Simulation summary

Task: estimate the DFT-PBE result for CdZnSeTe (space group No. 160).
Answer: lattice parameter a 4.368 Å, lattice constant c 21.36 Å, mass per unit volume 5.425 g/cm³, average nearest-neighbor distance 2.578 Å, min. Te–1NN distance 2.673 Å and first-shell Te bond distance (max.) 2.845 Å

Q: What does DFT (r2SCAN) give for Ge3Hf3N8 (space group No. 174)?
A: The lattice parameter a is 8.511 Å, the lattice constant c is 3.253 Å, the mass per unit volume is 7.042 g/cm³, the average nearest-neighbor distance is 1.902 Å, the min. Ge–1NN distance is 1.841 Å and the first-shell Ge bond distance (max.) is 1.908 Å.

Task: estimate the DFT-PBE result for ZnSiN2 (space group No. 156).
Answer: lattice parameter a 3.073 Å, lattice constant c 5.271 Å, mass per unit volume 4.681 g/cm³ and average nearest-neighbor distance 1.792 Å

Task: estimate the DFT-PBEsol result for Nb2S5 (space group No. 10) (at 3 GPa).
Answer: lattice parameter a 4.810 Å, unit cell dimension b 4.687 Å, lattice constant c 7.513 Å, mass per unit volume 3.579 g/cm³, average nearest-neighbor distance 2.349 Å and average Nb-site bond length (6 nearest neighbors) 2.385 Å

Q: What does DFT (r2SCAN) give for cubic CaTiO3 (space group No. 221)?
A: The lattice parameter a is 3.858 Å, the mass per unit volume is 3.930 g/cm³, the average nearest-neighbor distance is 2.089 Å, the min. Ti–1NN distance is 1.929 Å and the first-shell Ti bond distance (max.) is 1.929 Å.
Experiment gives it a = 3.81 Å (E2_1 (perovskite type), listed as cubic, diffraction). Experiment gives CaTiO3 (Pnma) a density of 4.1 g/cm³ (293 K).

Q: What does PBE+D3(BJ) give for InSbNP (space group No. 156) (-1% isotropic strain within the (0001) plane)?
A: The lattice parameter a is 3.587 Å, the lattice constant c is 7.960 Å, the mass per unit volume is 5.271 g/cm³, the average nearest-neighbor distance is 2.325 Å, the min. P–1NN distance is 2.554 Å and the first-shell P bond distance (max.) is 2.554 Å.

Task: estimate the PBE+U result for RbNa2Fe2F7 (space group No. 139).
Answer: lattice parameter a 4.235 Å and lattice constant c 19.80 Å

Q: What does DFT-PBEsol give for GaVS4 (space group Cmmm) (at 7.5 GPa)?
A: The lattice parameter a is 7.721 Å, the unit cell dimension b is 7.990 Å, the lattice constant c is 3.343 Å, the mass per unit volume is 4.008 g/cm³, the average nearest-neighbor distance is 2.280 Å and the first-shell Ga bond distance (max.) is 2.433 Å.